DFT results

1. zinc blende GaAs (space group F$\bar{4}$3m), F replacing As ($\mathrm{F_{As}}$), charge 0, C2v symmetry, atom: the defect's F, with 2 Ga as neighbours: PBEsol at r2SCAN's lattice Einstein frequency along the stiffest axis (all other atoms fixed, 64-site supercell, single k-point) 239 1/cm
2. CuAu-type InGaAs$_2$, complex formed by the As vacancy and S replacing As ($\mathrm{V_{As}}$–$\mathrm{S_{As}}$), In and Ga in alternate (001) planes (the real alloy is mostly random), charge 0, C1 symmetry, atom: the defect's S, with 2 Ga and 1 In as neighbours: r2SCAN meta-GGA ω$_E$ (stiffest axis, all other atoms clamped) 256 1/cm, second-highest vibrational wavenumber from the single-atom partial Hessian (all other atoms frozen) 239 1/cm, Einstein-oscillator wavenumber ν̃_E for one atom vibrating along its axis of smallest force constant in an otherwise rigid lattice 179 1/cm
3. BN (space group F-43m), O on N's site next to Si on B's site, charge 0, Cs symmetry, atom: the defect's O, with 2 B and 1 Si as neighbours: HSE06 at r2SCAN's lattice ω$_E$ (stiffest axis, all other atoms clamped) 872 1/cm
4. wurtzite ZnO (space group P6$_3$mc), complex formed by the O vacancy and Na replacing Zn ($\mathrm{V_{O}}$–$\mathrm{Na_{Zn}}$), charge +1, C1 but nearly Cs symmetry, atom: the defect's Na, with 3 O as neighbours: PBEsol at r2SCAN's lattice ω$_E$ (stiffest axis, all other atoms clamped) 270 1/cm
5. HfO$_2$ (space group Pca2$_1$), complex formed by an O interstitial and an O interstitial ($\mathrm{O_{i}}$–$\mathrm{O_{i}}$), charge 0, at a 3-fold site of O, C1 symmetry, atom: the other of the defect's two O, with 1 O and 3 Hf as neighbours: r2SCAN meta-GGA ω$_E$ (stiffest axis, all other atoms clamped) 709 1/cm, second-highest vibrational wavenumber from the single-atom partial Hessian (all other atoms frozen) 562 1/cm, Einstein-oscillator wavenumber ν̃_E for one atom vibrating along its axis of smallest force constant in an otherwise rigid lattice 309 1/cm
6. diamond (C), complex formed by a N substitutional and a N substitutional ($\mathrm{N_{C}}$–$\mathrm{N_{C}}$), charge +1, D3d symmetry, atom: the other of the defect's two N, with 3 C as neighbours: HSE06 at r2SCAN's lattice ω$_E$ (stiffest axis, all other atoms clamped) 951 1/cm
7. theta-Al$_2$O$_3$, complex formed by N replacing O and Ga replacing Al ($\mathrm{N_{O}}$–$\mathrm{Ga_{Al}}$), charge -1, at a 4-fold site of O, Cs symmetry, atom: the defect's N, with 1 Ga and 3 Al as neighbours: HSE06 at r2SCAN's lattice ω$_E$ (stiffest axis, all other atoms clamped) 868 1/cm
8. β-Ga$_2$O$_3$, complex formed by N replacing O and Li replacing Ga ($\mathrm{N_{O}}$–$\mathrm{Li_{Ga}}$), charge +2, at a 3-fold site of O and a 4-fold site of Ga, C1 symmetry, atom: the defect's N, with 2 O, 1 Ga and 1 Li as neighbours: r2SCAN meta-GGA ω$_E$ (stiffest axis, all other atoms clamped) 901 1/cm, second-highest vibrational wavenumber from the single-atom partial Hessian (all other atoms frozen) 807 1/cm, Einstein-oscillator wavenumber ν̃_E for one atom vibrating along its axis of smallest force constant in an otherwise rigid lattice 375 1/cm
9. 4H-SiC (space group P6$_3$mc), Cl replacing C ($\mathrm{Cl_{C}}$), 4H polytype, charge +3, C3v symmetry, atom: the defect's Cl, with 4 Si as neighbours: r2SCAN meta-GGA ω$_E$ (stiffest axis, all other atoms clamped) 297 1/cm, second-highest vibrational wavenumber from the single-atom partial Hessian (all other atoms frozen) 296 1/cm, Einstein-oscillator wavenumber ν̃_E for one atom vibrating along its axis of smallest force constant in an otherwise rigid lattice 295 1/cm
10. wurtzite AlN, complex formed by O replacing N and B replacing Al ($\mathrm{O_{N}}$–$\mathrm{B_{Al}}$), charge -1, C1 but nearly Cs symmetry, atom: the defect's B, with 3 N and 2 Al as neighbours: r2SCAN meta-GGA ω$_E$ (stiffest axis, all other atoms clamped) 703 1/cm, second-highest vibrational wavenumber from the single-atom partial Hessian (all other atoms frozen) 604 1/cm, Einstein-oscillator wavenumber ν̃_E for one atom vibrating along its axis of smallest force constant in an otherwise rigid lattice 572 1/cm